| Compound | Space group | Functional | Real permittivity ε′ at 633 nm | ε_2 at 633 nm |
|---|---|---|---|---|
| CuSbSe3 | Cmc2_1, #36 | r2SCAN+rVV10 | 1.3 | 7.9 |
| SrPdPtSn2 | P4/nmm, #129 | r²SCAN | -9.5 | 11 |
| YAlSi | I4_1md, #109 | r²SCAN | 0.77 | 24 |
| Au8Al2Bi | C2/m | r²SCAN | -19 | 23 |
| TiAgAl2 | P4/mmm, #123 | r²SCAN | 1.3 | 23 |
| La4Zn3Bi8 | I-42m, #121 | r2SCAN+rVV10 | 7.6 | 22 |
| Sc4Pd7Ga6 | Im-3m, #229 | r²SCAN | -5.1 | 13 |
| antiperovskite Cr3AsN | - | r²SCAN | 3.5 | 19 |
| Y2PtGe3 | Fmmm, #69 | r²SCAN | 5.4 | 26 |
| Sc8CoZn3 | P6_3mc, #186 | r²SCAN | -1.2 | 18 |
| HfPd2Si2 | I4/mmm, #139 | r²SCAN | 2.5 | 16 |
| Hf2NiAl3 | P6_3/mmc, #194 | r²SCAN | 5.3 | 21 |
| CaIrGaAl3 | Pmma, #51 | r²SCAN | 19 | 26 |
| Ir2InSi | P2/m, #10 | r²SCAN | 5.9 | 14 |
| BaTiSeS2 | C222_1, #20 | r²SCAN | 11 | 6.2 |
| Y3ScAl8 | R3m | r²SCAN | 2.6 | 37 |
| ScMgIrPt | P4mm, #99 | r²SCAN | -12 | 17 |
| Ta2Si (ditantalum silicide) | I4/mcm, #140 | r²SCAN | 8.0 | 22 |
| Ba2PdAu3Ge4 | P-4m2, #115 | r²SCAN | -3.3 | 13 |
| Mg2Pd3As2 | C2/m, #12 | r²SCAN | 0.33 | 14 |
| Fe3Rh2 | I4/mmm, #139 | r²SCAN | 3.0 | 25 |
| ordered Sr2.5Ca0.5Bi2 | C2/m, #12 | r2SCAN+rVV10 | 13 | 7.7 |
| Sr3Al2 | Cmmm, #65 | r²SCAN | -3.5 | 9.7 |
| TiFe2Al5 | I4/mmm | r²SCAN | 2.5 | 26 |
| CrRu4Al3 | I4/mmm, #139 | r²SCAN | 0.60 | 37 |
| Nb6MnAl2 | P-62m, #189 | r²SCAN | 2.5 | 25 |
| Ba3Zn2Sn3 | Cmcm, #63 | r²SCAN | 3.4 | 17 |
| Ni2IrTe6 | C2/m, #12 | r2SCAN+rVV10 | -5.6 | 21 |
| La6RhAg5 | Cmmm, #65 | r²SCAN | 1.4 | 14 |
| Sc3Pd4Al2 | P-3m1, #164 | r²SCAN | -3.7 | 11 |
| ZrNbAg | P4/nmm, #129 | r²SCAN | 3.9 | 27 |
| LaAu4InAl2 | R-3m, #166 | r²SCAN | 2.7 | 26 |